{"formula": "Hf2SnSe6", "sg": "Immm", "case": "at 4 GPa", "xc": "DFT (PBE)", "d_max from Se to its first coordination shell [angstrom]": 3.062, "volume change [%]": -5.404}
{"formula": "silver nickel tin oxide AgNiSnO₄", "sg": "Imma", "xc": "DFT (r2SCAN)", "net spin moment [μB per atom]": 0.14}
{"formula": "PdCo2Ni", "sg": "P4/mmm", "xc": "DFT (PBEsol)", "ω_p ∥ c [eV]": 6.252, "directionally averaged resistivity–mean free path product [10⁻¹⁶ Ω m²]": 5.864, "(ρλ)_ab [10⁻¹⁶ Ω m²]": 5.662, "ρ × λ parallel to the c axis [10⁻¹⁶ Ω m²]": 6.314}
{"formula": "Ti2SiGeO8", "sg": "Imm2", "xc": "SevenNet-0+D3(BJ) (machine-learned potential)", "V/N [Å^3/atom]": 9.6}
{"formula": "InGaZnO4", "sg": "R3m", "case": "-1.5% biaxial strain in the (0001) plane", "xc": "DFT (PBE)", "elastic strain energy [meV/atom]": 4.500, "avg. in-plane stress (+ = tension) [GPa]": -4.088}
{"formula": "H₂ZnO₂", "case": "two-dimensional structure", "xc": "hybrid DFT (HSE06)", "ionization potential [eV]": 5.01}
{"formula": "rutile platinic oxide", "xc": "DFT (LDA)", "density of states N(E) averaged over approximately E_F ± 0.2 eV [states/eV per atom]": 0.491}
{"formula": "ZrRuN2", "sg": "R-3m", "case": "+2% biaxial strain in the (0001) plane", "xc": "HSE06@PBE", "calculated energy band gap [eV]": 1.79}
{"formula": "C", "sg": "Fd-3m", "case": "-2% biaxial strain in the (001) plane", "xc": "GFN1-xTB (tight binding)", "remark": "without LO-TO splitting", "ω_max(Γ) [cm-1]": 1361, "measured": "unstrained C (diamond, Fd-3m): highest zone-centre phonon = 1332 cm⁻¹ (single crystal, Raman)"}
{"formula": "TaNbP2", "sg": "Pmm2", "xc": "DFT (PBE)", "compression modulus [GPa]": 193}
{"formula": "Sr2BiTaO6", "sg": "I4/m", "xc": "DFT (PBE)", "V/N [Å^3/atom]": 15.1}
{"formula": "YCo₅ intermetallic", "sg": "P6/mmm", "xc": "WC", "net spin moment [μB per atom]": 1.15, "measured": "saturation moment per atom = 1.37 μB (CaCu5 type, 1.4 K)"}
{"formula": "cobalt nickel silicide Co₂Ni₃Si₁₀", "sg": "R3̄m", "xc": "SevenNet-l3i5 (machine-learned potential)", "V/N [Å^3/atom]": 13.1}
{"formula": "Gd5Pd2In4", "sg": "Pbam", "xc": "PBE+U", "a [angstrom]": 8.121, "b-axis length [angstrom]": 18.51, "unit cell dimension c [angstrom]": 3.725}
{"formula": "Cd2FeNiO5", "sg": "Ima2", "xc": "DFT (r2SCAN)", "net spin moment [μB per atom]": 0.43}
{"formula": "Ni₂AsSb", "sg": "P6̄m2", "xc": "MACE-MPA-0 (machine-learned potential)", "lowest zone-center optical phonon frequency (negative if imaginary) [cm-1]": 116.7}